Formula & Symmetry & System & Method & Average electron effective mass [m₀] \\
\hline
Hf$_2$ZrSnO$_8$ & I$\bar{4}$2m & - & revPBE & 0.91 \\
ordered InSe$_{0.5}$S$_{0.5}$ & Cm & - & PBE+D3(BJ) & 0.10 \\
Mg$_3$AsP & Cmme & - & rSCAN & 0.29 \\
HfPt$_2$S$_6$ & C2/m & nanosheet, 2-layer & DFT-PBE & 0.91 \\